Calculated properties

## α-V2O5, vanadium-site Cu, sublattice concentration 1/8
GGA-PBEsol results
calculated widest gap near the Fermi level: 0.607 eV
calculated gap between filled and empty levels: 0.000 eV
lab value: undoped V2O5 (Pmmn): band gap = 2.35 eV

## Mo3WCr9 (space group #160)
GGA-PBEsol results
density of states within about 0.4 eV of the Fermi level: 1.166 states/eV per atom
energy of mixing from W4Cr9 and Mo4Cr9 in the R-3m structure: 1.250 meV/atom